{"compound": "CsZnSb", "space_group": "P63/mmc", "method": "r²SCAN", "mass per unit volume [g/cc]": 4.85, "energy relative to competing phases [meV/atom]": -85, "atomisation energy per atom [eV per atom]": 2.08}
{"compound": "KAl(CO3)2", "space_group": "R-3c", "method": "r²SCAN", "mass per unit volume [g/cc]": 2.72, "atomisation energy per atom [eV per atom]": 5.76}
{"compound": "CuZnBeSe3", "space_group": "C2221", "method": "GGA-PBE", "mass per unit volume [g/cc]": 5.07, "energy relative to competing phases [meV/atom]": 57, "atomisation energy per atom [eV per atom]": 3.19, "DOS at EF [per eV per atom]": 0.42}
{"compound": "BaZn3V2O8(OH)2", "space_group": "R-3m", "method": "r²SCAN", "mass per unit volume [g/cc]": 4.65, "energy relative to competing phases [meV/atom]": -15, "atomisation energy per atom [eV per atom]": 4.90}
{"compound": "LaAgOSe", "space_group": "R-3m", "method": "r²SCAN", "mass per unit volume [g/cc]": 6.82, "energy relative to competing phases [meV/atom]": 73, "atomisation energy per atom [eV per atom]": 5.19}
{"compound": "Fe6SiP", "space_group": "P4/mmm", "method": "GGA-PBE", "mass per unit volume [g/cc]": 7.58, "energy relative to competing phases [meV/atom]": 64, "atomisation energy per atom [eV per atom]": 4.96, "DOS at EF [per eV per atom]": 0.64}
{"compound": "ZnBr6", "space_group": "I41/a", "method": "GGA-PBE", "mass per unit volume [g/cc]": 1.42, "energy relative to competing phases [meV/atom]": -6, "atomisation energy per atom [eV per atom]": 1.74}
{"compound": "U3B2C3", "space_group": "Cmmm", "method": "r²SCAN", "mass per unit volume [g/cc]": 12.17, "energy relative to competing phases [meV/atom]": 7, "atomisation energy per atom [eV per atom]": 6.90, "DOS at EF [per eV per atom]": 0.76}